Calculations on HgBe3S2Se2 in No. 156 with SevenNet-0 (machine-learned potential) yield a lowest zone-centre optic mode frequency (negative when imaginary) of 35.99 1/cm.

Calculations on HfZr3O8 in No. 111 with r2SCAN yield a lowest zone-centre optic mode frequency (negative when imaginary) of 84.49 1/cm, an orientationally averaged electronic relative permittivity εr,∞ of 4.989, a n_avg (long-wavelength limit, mean over directions) of 2.233 and a birefringence (ne − no) of -0.126.

Calculations on magnesium germanium nitride in No. 160 (under biaxial strain of +1% in the (0001) plane) with PET-OMAD-S (machine-learned potential) yield a lowest zone-centre optic mode frequency (negative when imaginary) of 147.8 1/cm.

With PBE+D3, we obtain for Li2CdPb in No. 225 a lowest zone-centre optic mode frequency (negative when imaginary) of 67.88 1/cm.

With PBE+D3(BJ), we obtain for α-tin monoxide (uniaxial [001] strain of +2.4%, laterally clamped) a lowest zone-centre optic mode frequency (negative when imaginary) of 109.4 1/cm.

Calculations on wurtzite aluminum phosphide with PBEsol yield a lowest zone-centre optic mode frequency (negative when imaginary) of 98.88 1/cm and an orientationally averaged electronic relative permittivity εr,∞ of 8.390. Experimentally, AlP (sphalerite, F-43m) has an electronic permittivity of 7.5 (derived from refractive index measurements).

With PET-MAD-S 1.6 (machine-learned potential), we obtain for YHf2Zr in Pmm2 a lowest zone-centre optic mode frequency (negative when imaginary) of 74.84 1/cm.

With SevenNet-0 (machine-learned potential), we obtain for rock-salt InN in Fm-3m (-1.5% biaxial strain in the (001) plane) a lowest zone-centre optic mode frequency (negative when imaginary) of 158.1 1/cm.

Calculations on 1T-niobium diselenide (under biaxial strain of -1% in the (0001) plane) with rev-vdW-DF2 yield a lowest zone-centre optic mode frequency (negative when imaginary) of 144.9 1/cm.

Calculations on GaTaCGe in No. 156 with PET-OMat-S (machine-learned potential) yield a lowest zone-centre optic mode frequency (negative when imaginary) of -57.21 1/cm.

Calculations on SnGeTe2 in Pm with PBEsol yield a lowest zone-centre optic mode frequency (negative when imaginary) of 40.15 1/cm.

Calculations on InScO3 in No. 161 with MACE-MPA-0 (machine-learned potential) yield a lowest zone-centre optic mode frequency (negative when imaginary) of 135.2 1/cm.